Compound; Symmetry; Case; Functional; Result
NiAs-type AuSn; -; +1% strain applied along the [1-100] axis; PET-OMAD-S (machine-learned potential); "ΔE vs. the undeformed cell 0.361 meV per atom; uniaxial stress σ (positive in tension) 0.562 GPa"
Zn3SeTe2; Imm2; -; PET-OMat-S (machine-learned potential); incompressibility 47 GPa
Ir3Ag3Sb2; P4mm, no. 99; -; PBE; density of states within about 0.2 eV of the Fermi energy 0.471 states/eV per atom
GeSiC2; R3m, no. 160; -; HSE06@PBE; calculated minimum direct band gap 3.682 eV
Cr3VSi4; R3, no. 146; -; PBEsol; volume 12.1 Å3/atom
Lu2CuGa8; P4/mmm, no. 123; -; PET-OMat-S (machine-learned potential); "G_VRH 32.97 GPa; VRH Young's modulus 85.70 GPa; c11 119.3 GPa; c12 36.29 GPa; c13 52.72 GPa; c33 121.7 GPa"
In4Ga4As7Sb; Amm2; -; PBEsol; volume 26.1 Å3/atom
Sn2ZnO3; -; sheet, +4% biaxial strain in its plane; HSE03; ionization potential (IP) 5.46 eV
InSn; P63/mmc; -; revPBE; density of states within about 0.2 eV of the Fermi energy 0.505 states/eV per atom
TaNbO5; P21/m; +1.2% uniaxial strain along [010]; PBE; volume 14.2 Å3/atom
ZnMn2Te4; Fd-3m, no. 227; (111) plane strained biaxially by -0.75%; PBE; total magnetic moment per atom 1.12 μ_B/atom
AgAlSeS; I212121, no. 24; -; vdW-DF-cx; harmonic mean of the directional hole effective masses 0.999 m_0